First-principles data

[r2SCAN+rVV10] SrAs₂ (P2₁/m): shortest As–As bond length = 2.51 angstrom, nearest-neighbour Sr–As distance = 3.16 angstrom
[r²SCAN] ordered W₀.₇₅Mo₀.₂₅Fe₂ (P3m1): shortest Fe–Fe bond length = 2.35 angstrom, nearest-neighbour W–Fe distance = 2.77 angstrom, nearest-neighbour Mo–Fe distance = 2.78 angstrom
[r²SCAN] Sr₄RhGa (C2/c): nearest-neighbour Sr–Rh distance = 3.14 angstrom, nearest-neighbour Sr–Ga distance = 3.36 angstrom
[r²SCAN] SrCoSi2 (Cmcm): nearest-neighbour Co–Si distance = 2.32 angstrom, nearest-neighbour Sr–Co distance = 3.12 angstrom